Simulation summary

Within r2SCAN+rVV10, Li2BaGeSe4 (I-42m, tetragonal) is found to have a magnetic moment per atom of 0.0 μB/atom.
Within PBEsol, ScNi3Ru3P4 (Pm, monoclinic) is found to have a magnetic moment per atom of 0.0 μB/atom.
Within r2SCAN, BaCaYAlPo5 (Cmc2_1, orthorhombic) is found to have a magnetic moment per atom of 0.0 μB/atom.
YOI (P4/nmm, tetragonal) was studied in HSE06+D3, where its magnetic moment per atom equals 0.0 μB/atom.
Al2CO (Pmc2_1, orthorhombic) was studied in r2SCAN+rVV10, where its magnetic moment per atom equals 0.0 μB/atom.
ZnAlF5 (Cmcm, orthorhombic) was studied in r2SCAN, where its magnetic moment per atom equals 0.0 μB/atom.
Within r2SCAN, LaHCl (P4/nmm, tetragonal) is found to have a magnetic moment per atom of 0.0 μB/atom.
Pd2ZrAl (R-3m) was studied in r2SCAN, where its magnetic moment per atom equals 0.0 μB/atom.